{"compound": "adsorbed AlH2(N(CH3)3) on Ni(111)", "method": "RPBE//rev-vdW-DF2", "remark": "the same calculation in rev-vdW-DF2 missed its lab check", "formation energy relative to Al(s), CH4(g), NH3(g) and H2(g) [eV]": 1.79}
{"compound": "O vacancy in amorphous In–Zn–O with a cation ratio In:Zn of 1:5", "system": "4 sites averaged, 2 In and 2 Zn around the O site, E_F at the conduction band minimum, chemical potential referenced to ½O2", "method": "HSE06", "remark": "a learned potential made the glass; not checked against measurements; some of its traps are shallow in r2SCAN, and may ionise in a larger cell", "formation energy in charge state 0 [eV]": 3.34}